Computed values

| crystal | symmetry | case | theory | remark | computed band gap [eV] |
|---|---|---|---|---|---|
| MgZn4Se4Te | Imm2 | -1.2% biaxial strain in the (001) plane | HSE06 hybrid DFT | - | 2.2 |
| Ni3CoFe4 | Fmm2 | - | PBEsol+DMFT | not the ground state | 0.0 |
| In3AuCu | P2/m | - | GGA-PBEsol | - | 0.0 |
| C3Se8 | P-1 | - | HSEsol | - | 1.9 |
| Ga2Ru3Mo3 | R3m | biaxially strained by +2% in the (0001) plane | HSE06 hybrid DFT | - | 0.0 |
| Ir2VYSb2 | Pmn21 | - | r²SCAN0 | - | 2.0 |
| Nb2PtS6 | C2/m | biaxially strained by +2.4% in the (001) plane | vdW-DF-C09 | - | 0.0 |
| NbPd2 | Immm | +3% uniaxial strain along [100], other dimensions held | PBEsol+DMFT | - | 0.0 |